Relaxed structures from a DFT study of Sb on Al's site at the Al core of the 30° Shockley partial in AlSb (F-43m)

They can include metastable forms and reference structures, such as a clean host or a free molecule. Learned potentials proposed many of the starting structures, and made any amorphous part.

The defect in the dipole's cell (Al287Sb289, charge +1, net moment 1 μB), relaxed in r2SCAN:
576
Lattice="23.3494 -21.4254 1.0394 22.1577 21.4254 -0.9375 0 0 17.4789" pbc="T T T"
Sb 13.612 10.252 -0.399
Al 16.155 11.13 -0.264
Al 31.29 11.14 -0.327
Sb 18.728 6.684 -0.21
Sb 26.302 6.671 -0.173
Al 21.255 7.565 -0.173
Al 28.814 7.56 -0.232
Sb 21.228 10.239 -0.191
Sb 28.786 10.229 -0.239
Al 23.752 11.125 -0.185
Sb 16.184 13.812 -0.24
Sb 23.755 13.8 -0.15
Al 18.725 14.696 -0.162
Al 26.272 14.69 -0.181
Sb 23.862 3.105 -0.086
Al 18.797 4.013 -0.136
Al 26.372 4.001 -0.112
Sb 18.796 17.373 -0.075
Sb 26.301 17.365 -0.101
Al 23.992 0.435 0.047
Al 16.571 0.457 0.049
Al 21.335 18.283 -0.045
Sb 14.118 -0.49 0.136
Al 14.142 -3.171 0.299
Al 29.265 -3.124 0.254
Sb 31.917 -7.554 0.424
Sb 34.482 -3.889 0.422
Al 11.685 -6.87 0.498
Al 34.448 -6.606 0.529
Sb 11.713 -4.24 0.506
Sb 9.135 -7.632 0.642
Al 6.646 -3.149 0.769
Al 37.076 -3.106 0.87
Sb 6.703 -0.457 0.929
Al 4.256 0.488 1.038
Sb 37.472 -0.474 1.231
Sb 44.918 -0.462 1.156
Al 42.423 0.449 1.215
Sb 4.614 3.144 1.314
Al 7.181 4.013 1.391
Sb 7.24 6.693 1.494
Al 37.622 4.047 1.596
Sb 37.614 6.716 1.649
Al 9.791 7.548 1.702
Sb 12.441 3.073 1.825
Al 32.576 7.621 1.812
Sb 32.566 10.279 1.833
Al 12.343 11.171 1.762
Sb 35.036 3.386 1.857
Sb 14.91 6.683 1.869
Sb 30.084 6.687 1.947
Sb 17.43 10.246 1.934
Sb 10.44 -0.672 1.995
Al 14.967 4.006 1.954
Al 30.13 4.017 2.017
Sb 22.521 6.672 2.02
Al 17.446 7.568 1.961
Al 25.04 7.559 2.012
Sb 25.01 10.231 1.997
Al 19.963 11.129 1.991
Al 27.526 11.117 1.954
Sb 19.98 13.806 2.026
Sb 27.52 13.787 1.985
Al 22.508 14.698 2.045
Sb 20.071 3.114 2.071
Sb 27.636 3.108 2.08
Al 22.591 4 2.087
Sb 22.564 17.374 2.133
Al 25.088 18.282 2.111
Sb 25.292 -0.461 2.227
Sb 32.541 -0.48 2.186
Al 20.233 0.446 2.248
Al 27.797 0.439 2.195
Al 22.932 -17.388 2.349
Sb 17.728 -0.452 2.294
Al 12.823 0.447 2.253
Sb 20.411 -18.296 2.382
Sb 22.997 -14.713 2.436
Al 25.525 -13.822 2.448
Al 22.988 -6.692 2.45
Sb 22.924 -4.018 2.378
Al 17.876 -3.124 2.405
Al 25.444 -3.132 2.387
Al 17.974 -13.816 2.498
Sb 17.973 -11.145 2.529
Sb 25.549 -11.144 2.481
Al 20.492 -10.254 2.481
Al 28.081 -10.26 2.531
Sb 20.467 -7.58 2.465
Sb 28.072 -7.58 2.504
Al 15.42 -6.709 2.548
Sb 15.376 -4.035 2.498
Sb 30.558 -4.007 2.488
Al 30.606 -6.693 2.585
Al 10.401 -3.286 2.617
Al 33.1 -3.113 2.552
Sb 33.166 -11.179 2.692
Al 12.935 -10.291 2.673
Sb 12.921 -7.63 2.708
Sb 35.716 -7.554 2.743
Sb 35.031 0.686 2.703
Al 7.873 -6.756 2.84
Sb 7.887 -4.093 2.902
Al 38.268 -6.71 2.978
Al 8.168 0.458 2.998
Sb 38.329 -4.029 3.065
Al 40.893 -3.15 3.158
Sb 3.092 -0.461 3.232
Al 0.602 0.459 3.292
Sb 41.18 -0.481 3.389
Al 38.696 0.404 3.473
Sb 8.504 3.084 3.559
Sb 38.817 3.097 3.749
Al 11.08 3.911 3.943
Sb 11.075 6.616 3.917
Al 36.37 7.606 3.858
Sb 33.819 6.846 4.016
Al 13.609 7.553 4.03
Sb 13.612 10.25 3.972
Al 31.305 11.14 4.039
Al 33.805 4.216 4.081
Al 28.821 7.574 4.138
Sb 28.793 10.243 4.129
Al 16.153 11.133 4.108
Sb 16.177 13.817 4.136
Sb 16.254 3.113 4.179
Sb 31.382 3.128 4.205
Al 18.788 4.001 4.237
Sb 18.722 6.675 4.161
Sb 26.311 6.674 4.195
Al 21.251 7.561 4.198
Sb 21.23 10.236 4.177
Al 23.754 11.127 4.185
Sb 23.768 13.803 4.217
Al 18.718 14.696 4.213
Al 26.289 14.697 4.187
Sb 23.865 3.108 4.281
Al 26.371 4.002 4.26
Sb 18.778 17.373 4.307
Sb 26.345 17.377 4.264
Al 21.316 18.279 4.331
Sb 21.529 -0.456 4.42
Sb 28.961 -0.467 4.448
Al 16.406 0.449 4.446
Al 24.03 0.439 4.404
Al 31.432 0.45 4.423
Sb 24.172 -18.289 4.53
Al 26.708 -17.384 4.547
Al 19.165 -17.396 4.585
Sb 26.783 -14.708 4.638
Al 21.737 -13.822 4.628
Sb 24.255 -7.582 4.644
Sb 19.148 -4.021 4.586
Sb 26.722 -4.027 4.596
Al 21.657 -3.127 4.555
Al 29.245 -3.129 4.645
Sb 13.879 -0.472 4.562
Sb 19.216 -14.719 4.668
Al 29.323 -13.824 4.708
Sb 21.75 -11.145 4.663
Sb 29.359 -11.141 4.73
Al 16.721 -10.257 4.726
Al 24.275 -10.257 4.662
Sb 16.696 -7.589 4.717
Al 19.208 -6.693 4.652
Al 26.783 -6.701 4.675
Al 14.099 -3.141 4.672
Sb 14.214 -11.165 4.823
Sb 31.912 -7.558 4.796
Sb 34.476 -3.914 4.802
Al 31.899 -10.256 4.851
Al 11.626 -6.698 4.875
Al 34.448 -6.627 4.896
Sb 11.592 -4.001 4.889
Sb 9.13 -7.619 5.01
Al 6.713 -3.156 5.133
Al 37.058 -3.108 5.246
Sb 6.984 -0.474 5.238
Al 4.456 0.455 5.369
Al 35.038 0.757 5.477
Sb 44.837 -0.464 5.552
Al 42.345 0.451 5.628
Sb 37.39 -0.457 5.658
Sb 4.645 3.128 5.673
Al 7.2 4.004 5.74
Sb 7.251 6.686 5.851
Al 37.628 4.095 5.955
Sb 37.631 6.751 6.024
Al 9.797 7.548 6.065
Al 12.344 11.172 6.132
Sb 12.401 3.047 6.218
Sb 35.114 3.3 6.177
Sb 14.898 6.665 6.243
Al 32.563 7.648 6.23
Sb 32.56 10.299 6.222
Al 14.945 3.981 6.332
Sb 30.075 6.698 6.322
Al 17.438 7.557 6.33
Sb 17.428 10.236 6.3
Al 27.526 11.112 6.326
Sb 20.078 3.113 6.439
Al 30.112 4.028 6.378
Sb 22.524 6.671 6.388
Al 25.043 7.557 6.38
Sb 25.01 10.229 6.365
Al 19.962 11.122 6.359
Sb 19.985 13.8 6.39
Sb 27.516 13.781 6.361
Al 22.512 14.696 6.409
Sb 32.879 -0.417 6.528
Sb 27.62 3.111 6.458
Al 22.596 4 6.457
Sb 22.575 17.372 6.491
Al 25.098 18.287 6.465
Sb 17.758 -0.457 6.595
Sb 25.241 -0.466 6.628
Al 20.256 0.445 6.581
Al 27.728 0.44 6.62
Al 22.918 -17.387 6.724
Sb 20.393 -18.295 6.761
Sb 22.989 -14.712 6.807
Al 25.516 -13.815 6.82
Sb 20.466 -7.576 6.842
Al 22.986 -6.692 6.824
Sb 15.379 -4.04 6.839
Sb 22.919 -4.02 6.756
Al 17.878 -3.128 6.759
Al 25.436 -3.134 6.763
Al 12.669 0.428 6.805
Al 17.985 -13.798 6.869
Sb 17.979 -11.131 6.905
Sb 25.546 -11.139 6.851
Al 28.08 -10.255 6.904
Al 20.496 -10.248 6.855
Sb 28.076 -7.575 6.874
Al 15.426 -6.713 6.903
Sb 30.575 -3.996 6.858
Al 33.109 -3.076 6.918
Al 12.935 -10.293 7.008
Sb 12.925 -7.633 7.002
Al 30.611 -6.682 6.956
Sb 33.168 -11.18 7.059
Sb 35.712 -7.554 7.118
Al 7.868 -6.768 7.219
Al 10.377 -3.281 7.192
Sb 7.867 -4.108 7.308
Al 38.26 -6.696 7.352
Sb 38.307 -4.01 7.453
Al 40.872 -3.135 7.537
Sb 3.137 -0.454 7.522
Al 0.641 0.459 7.605
Al 8.012 0.486 7.552
Sb 10.377 -0.665 7.808
Sb 41.047 -0.456 7.79
Al 38.542 0.481 7.926
Sb 8.468 3.115 7.95
Sb 38.792 3.15 8.132
Al 36.362 7.622 8.23
Al 11.059 3.927 8.325
Sb 11.067 6.627 8.29
Sb 13.612 10.251 8.341
Al 33.842 4.086 8.399
Sb 33.846 6.749 8.371
Al 13.605 7.556 8.4
Al 31.288 11.146 8.418
Sb 16.275 3.114 8.546
Sb 18.729 6.682 8.529
Al 28.812 7.564 8.517
Sb 21.23 10.237 8.547
Sb 28.785 10.233 8.504
Al 16.155 11.131 8.472
Sb 16.185 13.814 8.494
Sb 31.374 3.143 8.554
Al 18.798 4.011 8.603
Al 26.367 4.003 8.64
Sb 26.301 6.673 8.57
Al 21.257 7.564 8.566
Al 23.753 11.123 8.554
Sb 23.758 13.798 8.588
Al 18.726 14.697 8.574
Al 26.275 14.689 8.557
Sb 26.305 17.363 8.636
Al 31.557 0.482 8.68
Sb 23.859 3.106 8.658
Sb 18.797 17.375 8.66
Al 21.336 18.283 8.69
Sb 21.476 -0.455 8.807
Sb 29.065 -0.455 8.772
Al 23.982 0.435 8.797
Al 16.574 0.457 8.789
Sb 24.182 -18.289 8.888
Al 26.719 -17.386 8.901
Al 21.642 -3.125 8.927
Sb 14.12 -0.489 8.875
Al 19.155 -17.389 8.965
Sb 19.215 -14.713 9.041
Sb 26.787 -14.711 8.997
Al 21.735 -13.819 9.002
Sb 21.754 -11.144 9.034
Al 24.278 -10.254 9.035
Sb 24.262 -7.579 9.014
Al 19.194 -6.689 9.025
Al 26.789 -6.694 9.044
Sb 19.13 -4.016 8.959
Sb 26.732 -4.018 8.964
Al 14.143 -3.171 9.038
Al 29.257 -3.122 9.009
Al 29.329 -13.835 9.071
Sb 29.36 -11.15 9.097
Al 16.709 -10.253 9.098
Sb 16.68 -7.582 9.091
Sb 14.191 -11.136 9.196
Al 31.898 -10.26 9.22
Sb 31.909 -7.563 9.166
Al 11.686 -6.87 9.238
Sb 11.714 -4.24 9.245
Sb 34.465 -3.915 9.171
Al 34.442 -6.622 9.269
Sb 9.135 -7.627 9.383
Al 6.649 -3.151 9.507
Al 37.03 -3.065 9.636
Sb 6.711 -0.459 9.664
Al 4.267 0.488 9.771
Sb 44.902 -0.46 9.885
Al 42.401 0.449 9.942
Sb 37.188 -0.401 10.07
Sb 4.617 3.145 10.052
Al 7.184 4.013 10.13
Sb 7.241 6.693 10.233
Al 37.581 4.087 10.351
Sb 37.622 6.745 10.392
Al 9.792 7.548 10.441
Al 12.344 11.17 10.502
Sb 12.441 3.073 10.565
Sb 35.075 3.26 10.568
Sb 14.91 6.684 10.609
Al 32.576 7.63 10.562
Sb 32.565 10.287 10.578
Sb 10.442 -0.672 10.734
Al 14.967 4.006 10.693
Sb 30.087 6.685 10.69
Al 17.447 7.567 10.698
Sb 17.431 10.244 10.669
Sb 25.01 10.233 10.738
Al 19.964 11.128 10.728
Al 27.526 11.119 10.696
Sb 27.521 13.789 10.727
Sb 20.07 3.114 10.813
Sb 27.643 3.11 10.823
Al 22.589 4.001 10.83
Al 30.144 4.012 10.765
Sb 22.521 6.673 10.761
Al 25.039 7.561 10.755
Sb 19.982 13.805 10.76
Al 22.51 14.697 10.781
Al 25.091 18.282 10.847
Sb 32.737 -0.453 10.885
Al 27.793 0.439 10.947
Sb 22.568 17.373 10.866
Sb 17.726 -0.451 11.036
Sb 25.289 -0.46 10.974
Al 12.824 0.447 10.992
Al 20.23 0.447 10.992
Sb 20.408 -18.298 11.121
Al 22.929 -17.388 11.087
Sb 22.924 -4.016 11.119
Al 17.876 -3.123 11.145
Al 25.444 -3.13 11.129
Sb 22.995 -14.714 11.175
Al 17.976 -13.801 11.24
Al 25.523 -13.823 11.188
Sb 25.547 -11.146 11.221
Al 20.495 -10.247 11.221
Sb 20.469 -7.575 11.205
Sb 28.07 -7.584 11.243
Al 22.989 -6.689 11.19
Sb 15.376 -4.033 11.238
Sb 30.56 -4.014 11.229
Sb 17.978 -11.133 11.269
Al 28.079 -10.262 11.271
Al 15.42 -6.707 11.289
Al 30.602 -6.692 11.326
Al 33.085 -3.081 11.284
Sb 33.167 -11.179 11.431
Al 12.935 -10.287 11.414
Sb 12.921 -7.626 11.449
Al 10.402 -3.286 11.357
Al 35.058 0.715 11.353
Sb 35.718 -7.556 11.483
Al 7.873 -6.755 11.583
Sb 7.888 -4.092 11.643
Al 38.269 -6.706 11.709
Al 8.169 0.457 11.737
Sb 38.334 -4.026 11.789
Al 40.897 -3.144 11.892
Sb 3.103 -0.462 11.959
Al 0.617 0.461 12.008
Sb 41.164 -0.473 12.109
Al 38.669 0.403 12.195
Sb 8.505 3.084 12.299
Sb 38.812 3.101 12.476
Al 36.367 7.615 12.597
Al 11.08 3.912 12.683
Sb 11.075 6.616 12.657
Sb 33.829 6.819 12.745
Sb 13.612 10.251 12.713
Al 33.865 4.182 12.759
Al 13.609 7.554 12.77
Al 16.154 11.13 12.842
Al 31.306 11.14 12.784
Sb 16.253 3.113 12.92
Sb 31.423 3.11 12.929
Sb 18.72 6.677 12.901
Sb 26.312 6.675 12.936
Al 21.25 7.563 12.938
Al 28.823 7.575 12.876
Sb 21.228 10.238 12.917
Sb 28.793 10.244 12.87
Al 23.753 11.129 12.925
Sb 16.181 13.812 12.864
Al 18.721 14.694 12.947
Al 26.287 14.699 12.927
Sb 23.866 3.109 13.022
Al 18.786 4.002 12.978
Al 26.373 4.003 12.998
Sb 23.766 13.806 12.957
Sb 18.787 17.37 13.036
Sb 26.343 17.379 13.005
Al 24.031 0.44 13.148
Al 31.516 0.416 13.092
Al 21.323 18.279 13.063
Sb 21.53 -0.455 13.164
Sb 29.019 -0.461 13.168
Al 16.404 0.45 13.188
Sb 24.176 -18.287 13.263
Al 19.156 -17.394 13.322
Al 26.711 -17.382 13.283
Sb 19.148 -4.02 13.326
Sb 26.727 -4.024 13.335
Al 21.657 -3.125 13.295
Sb 13.877 -0.471 13.303
Sb 19.218 -14.717 13.405
Sb 26.785 -14.707 13.376
Al 21.737 -13.82 13.368
Al 29.324 -13.823 13.447
Sb 21.752 -11.144 13.403
Al 24.276 -10.255 13.402
Sb 24.257 -7.58 13.384
Al 19.209 -6.691 13.392
Al 26.786 -6.698 13.414
Al 14.099 -3.141 13.413
Al 29.251 -3.124 13.378
Sb 29.361 -11.14 13.469
Al 16.721 -10.254 13.466
Sb 16.697 -7.586 13.457
Sb 31.918 -7.557 13.533
Sb 34.488 -3.905 13.525
Sb 14.215 -11.158 13.565
Al 31.901 -10.253 13.59
Al 11.626 -6.697 13.617
Al 34.452 -6.614 13.632
Sb 11.592 -4.001 13.63
Sb 9.13 -7.618 13.753
Al 6.711 -3.155 13.874
Al 37.08 -3.109 13.975
Sb 6.982 -0.473 13.977
Al 35.135 0.709 13.97
Al 4.454 0.457 14.107
Sb 44.873 -0.466 14.266
Al 42.393 0.454 14.318
Sb 37.458 -0.481 14.401
Sb 4.644 3.129 14.412
Al 7.2 4.004 14.48
Sb 7.251 6.687 14.59
Al 37.619 4.088 14.68
Sb 37.633 6.745 14.757
Al 9.797 7.549 14.804
Sb 35.132 3.224 14.874
Al 12.343 11.177 14.872
Sb 12.4 3.048 14.958
Sb 14.897 6.665 14.983
Al 32.576 7.626 14.955
Sb 17.426 10.238 15.04
Sb 32.566 10.283 14.961
Al 14.944 3.981 15.072
Al 30.129 4.019 15.078
Sb 22.523 6.673 15.128
Sb 30.082 6.69 15.055
Al 17.436 7.559 15.07
Al 25.042 7.559 15.118
Sb 25.008 10.23 15.106
Al 19.96 11.124 15.099
Al 27.525 11.113 15.065
Sb 19.982 13.801 15.13
Sb 27.514 13.782 15.101
Al 22.51 14.698 15.149
Sb 32.978 -0.393 15.226
Sb 20.077 3.115 15.178
Sb 27.633 3.109 15.188
Al 22.595 4.001 15.195
Sb 22.571 17.375 15.231
Al 25.095 18.288 15.205
Sb 17.757 -0.457 15.336
Al 20.254 0.446 15.321
Al 27.763 0.438 15.332
Sb 25.266 -0.463 15.362
Sb 20.402 -18.293 15.488
Al 22.923 -17.384 15.458
Sb 22.993 -14.709 15.545
Sb 22.922 -4.018 15.495
Al 17.878 -3.128 15.499
Al 25.441 -3.132 15.499
Al 12.666 0.429 15.545
Al 17.985 -13.8 15.605
Al 25.52 -13.812 15.559
Sb 17.98 -11.132 15.643
Sb 25.55 -11.136 15.59
Al 28.084 -10.251 15.642
Al 20.497 -10.247 15.594
Sb 20.468 -7.575 15.581
Sb 28.083 -7.57 15.612
Al 15.426 -6.713 15.643
Al 22.988 -6.69 15.563
Sb 15.379 -4.041 15.579
Sb 30.592 -3.989 15.589
Al 33.124 -3.046 15.635
Al 12.935 -10.295 15.75
Sb 12.925 -7.635 15.744
Al 30.618 -6.674 15.691
Sb 33.169 -11.178 15.798
Sb 35.713 -7.548 15.856
Al 10.375 -3.281 15.932
Al 7.867 -6.766 15.961
Sb 7.865 -4.106 16.05
Al 38.269 -6.714 16.084
Sb 38.332 -4.036 16.169
Al 40.89 -3.141 16.269
Sb 3.136 -0.453 16.262
Al 0.64 0.461 16.342
Al 8.007 0.487 16.294
Sb 10.372 -0.664 16.549
Sb 41.174 -0.471 16.495
Al 38.701 0.465 16.567
Sb 8.466 3.115 16.69
Sb 38.814 3.135 16.841
Sb 11.066 6.627 17.029
Al 36.367 7.611 16.96
Al 11.057 3.927 17.065
Al 33.837 4.049 17.05
Sb 33.856 6.72 17.108
Al 13.604 7.557 17.14
Al 31.585 0.5 17.323
Sb 16.274 3.114 17.286
Sb 31.365 3.15 17.283
Sb 21.483 -0.455 17.543
Sb 29.092 -0.454 17.501
Sb 24.182 -18.288 17.626
Al 26.719 -17.386 17.641
Al 19.168 -17.387 17.697
Sb 26.789 -14.709 17.736
Al 21.74 -13.817 17.74
Sb 19.13 -4.017 17.698
Sb 26.737 -4.016 17.701
Al 21.643 -3.125 17.665
Sb 19.221 -14.712 17.777
Al 29.331 -13.833 17.81
Sb 21.757 -11.142 17.773
Sb 29.363 -11.146 17.836
Al 16.708 -10.258 17.837
Al 24.281 -10.252 17.773
Sb 16.679 -7.586 17.831
Sb 24.265 -7.577 17.753
Al 19.194 -6.691 17.764
Al 26.793 -6.692 17.781
Sb 14.191 -11.145 17.936
Al 31.902 -10.254 17.959
